Simulation summary

orthorhombic KScBr₄ (0 1 0) surface in Cmmm, no. 65, 10.6 Å slab
functional: DFT (PBE)
nearest-neighbor distance averaged over all atoms: 2.765 Å
slab thickness between the outermost nuclei: 9.335 Å
min. internuclear distance: 2.622 Å

rhombohedral LiMoC₂ (112̄0) surface in R3̄m, no. 166, 9.2 Å slab
functional: DFT (PBEsol)
electron work function: 4.59 eV

delafossite copper indium oxide in R3̄m, no. 166, Sn-on-In substitution (SnIn), site fraction 1/7
functional: DFT (PBEsol)
lattice constant a: 3.316 Å
c-axis length: 17.34 Å
average of the 6 shortest interatomic distances from the doping site: 2.118 Å
change in average atomic volume: 0.944 %

trigonal CSi₂ in P3m1, no. 156, neutral C on the Si site (CSi) (next to 4 C), 24 atoms/cell
functional: DFT (PBE)
density of states N(E) averaged over approximately EF ± 0.4 eV: 0.216 states/eV per atom

trigonal CoCu in P3̄m1, no. 164
functional: DFT (PBE)
density of states N(E) averaged over approximately EF ± 0.2 eV: 0.519 states/eV per atom
mean carrier speed at the Fermi energy: 5.016 10⁵ m/s
spin polarization ratio near the Fermi energy: -39.94 %
largest local magnetic moment (spin contribution): 1.730 μB
Hill-averaged shear modulus GH: 73.52 GPa
aggregate Young's modulus Y (VRH): 193.7 GPa

trigonal VMo₃N₄ in P3̄m1, no. 164, neutral N vacancy defect (Va_N) (next to 6 Mo), 32-atom supercell, referenced to the pure elements
functional: PET-OMat-S (machine-learned potential)
E_form: 1.34 eV

rhombohedral HfZrSe₄ (112̄0) surface in R3̄m, no. 166, 5.0 Å slab
functional: DFT (PBE)
remark: doubtful: it includes the strain energy of another functional's geometry
E_surf: -0.15 J/m^2

Ti2TaW3 in P3m1, (11-20) surface, 4.5 Å film
functional: EAM (force field)
E_surf: 1.94 J/m^2

Zr4CN3 in Cmmm
functional: PET-OMAD-S (machine-learned potential)
volume per atom: 12.0 Å³ per atom

monoclinic Y₂TaNbO₈ in C2, no. 5
functional: DFT (PBEsol)
compression modulus: 160 GPa

tetragonal In₂AlGaSb₄ in P4̄2m, no. 111
functional: DFT (PBEsol)
mass density: 5.330 g/cm³
nearest-neighbor distance averaged over all atoms: 2.708 Å
mean bond length at the Al site for 4-fold coordination: 2.687 Å
mean bond length at the Ga site for 4-fold coordination: 2.674 Å

orthorhombic InAlPSb in Pmm2, no. 25, neutral In on the Al site (InAl), 32 atoms/cell
functional: DFT (PBEsol)
mean outward NN displacement Δr around the defect: 0.138 Å
maximum displacement of a host atom from its unrelaxed position: 0.147 Å